First-principles data

## Mg2IrAl3 intermetallic (R-3m, #166)
r²SCAN results
abs(C_Q) for Ir: 119 MHz
frequency of the uppermost Ir NQR line: 59.3 MHz

## Cu4Au4Sn (I4/m)
r²SCAN results
abs(C_Q) for Au: 77.8 MHz
frequency of the uppermost Au NQR line: 44.4 MHz

## CaAuGa2Al intermetallic (Imm2, #44)
r²SCAN results
abs(C_Q) for Au: 243 MHz
frequency of the uppermost Au NQR line: 122 MHz

## LaAu2ZnGa2 intermetallic (P-3m1, #164)
r²SCAN results
abs(C_Q) for Au: 95.4 MHz
frequency of the uppermost Au NQR line: 47.7 MHz

## CuIrTeO6 (C2/c, #15)
r2SCAN+U results
abs(C_Q) for Ir: 365 MHz
frequency of the uppermost Ir NQR line: 184 MHz

## YRhAu2 intermetallic (I4/mmm, #139)
r²SCAN results
abs(C_Q) for Au: 73.0 MHz
frequency of the uppermost Au NQR line: 36.5 MHz

## LuAu2 intermetallic (I4/mmm, #139)
r²SCAN results
abs(C_Q) for Au: 180 MHz
frequency of the uppermost Au NQR line: 90.2 MHz

## Ti2Au2In (P4/mbm)
r²SCAN results
abs(C_Q) for Au: 143 MHz
frequency of the uppermost Au NQR line: 71.6 MHz

## Ba2AuTe2F2 (P-4m2)
r2SCAN+rVV10 results
abs(C_Q) for Au: 72.6 MHz
frequency of the uppermost Au NQR line: 36.3 MHz

## CaAu2Zn3 intermetallic (P6/mmm, #191)
r²SCAN results
abs(C_Q) for Au: 136 MHz
frequency of the uppermost Au NQR line: 67.9 MHz

## Cu2HgSnTe4 (I-42m)
r2SCAN+rVV10 results
abs(C_Q) for Hg: 16.6 MHz
frequency of the uppermost Hg NQR line: 8.29 MHz

## Ba3Sr3Ag2In intermetallic (P-62m, #189)
r²SCAN results
abs(C_Q) for Sr: 13.2 MHz
frequency of the uppermost Sr NQR line: 2.17 MHz
V_zz(Ag): -0.88 ×10²¹ V/m²
quadrupole asymmetry parameter for silver: 0.00
V_zz(In): -8.32 ×10²¹ V/m²
quadrupole asymmetry parameter for indium: 0.00

## La2Au6Al3 intermetallic (R-3c, #167)
r²SCAN results
abs(C_Q) for Au: 207 MHz
frequency of the uppermost Au NQR line: 112 MHz

## Ca2AuSn intermetallic (P4/mmm, #123)
r²SCAN results
abs(C_Q) for Au: 33.3 MHz
frequency of the uppermost Au NQR line: 16.6 MHz

## CrAu4 intermetallic (I4/m, #87)
r²SCAN results
abs(C_Q) for Au: 37.6 MHz
frequency of the uppermost Au NQR line: 20.5 MHz

## BaAuSeF (Cmme, #67)
r²SCAN results
abs(C_Q) for Au: 513 MHz
frequency of the uppermost Au NQR line: 275 MHz

## BaMg11Au intermetallic (C2/m, #12)
r²SCAN results
abs(C_Q) for Au: 56.7 MHz
frequency of the uppermost Au NQR line: 28.6 MHz

## La6PdSb2 (P-62m)
r2SCAN+rVV10 results
abs(C_Q) for Sb: 11.2 MHz
frequency of the uppermost Sb NQR line: 3.26 MHz

## Ca2IrZn6 (P-3m1)
r²SCAN results
abs(C_Q) for Ir: 15.7 MHz
frequency of the uppermost Ir NQR line: 7.87 MHz

## Cr2Pd6Au intermetallic (Fmmm, #69)
r²SCAN results
abs(C_Q) for Au: 116 MHz
frequency of the uppermost Au NQR line: 58.4 MHz

## SrIrAl4 (Cmcm)
r²SCAN results
abs(C_Q) for Ir: 136 MHz
frequency of the uppermost Ir NQR line: 75.1 MHz

## strontium europium gold antimonide SrEuAu2Sb2 (P-3m1, #164)
r2SCAN+rVV10 results
abs(C_Q) for Eu: 15.8 MHz
frequency of the uppermost Eu NQR line: 4.75 MHz
V_zz(Au): 36.8 ×10²¹ V/m²
quadrupole asymmetry parameter for gold: 0.00
abs(C_Q) for Au: 486 MHz
frequency of the uppermost Au NQR line: 243 MHz

## BaIr4In2Sn4 (I-42m)
r²SCAN results
abs(C_Q) for Ir: 211 MHz
frequency of the uppermost Ir NQR line: 108 MHz

## Sc3IrGa5 intermetallic (P-62m, #189)
r²SCAN results
abs(C_Q) for Ir: 81.4 MHz
frequency of the uppermost Ir NQR line: 40.7 MHz